| formula | symmetry | case | functional | defect formation energy [eV] |
|---|---|---|---|---|
| Nd2IrCu | No. 11 | neutral V_Cu, Cu-rich | DFT (r2SCAN) | 0.40 |
| Ag2ZnSnTeS3 | No. 8 | neutral V_Zn, Zn-rich | r²SCAN+rVV10 | 2.28 |